Simulation summary

| crystal | system | theory | remark | ⁶⁷Zn quadrupole coupling C_Q (eQV_zz/h) [MHz] |
|---|---|---|---|---|
| amorphous In-Zn oxide (In:Zn = 1:3) | Zn atom (bonded to 4 O; 2.79 Å from the defect) at interstitial H (charge +1; as a hydroxyl; nearest metals Zn at 2.3 Å, Zn at 2.4 Å, Zn at 2.5 Å, Zn at 2.6 Å and Zn at 2.7 Å) | LAK on r²SCAN geometries | such values missed their lab check; a learned potential made the glass | 15.1 |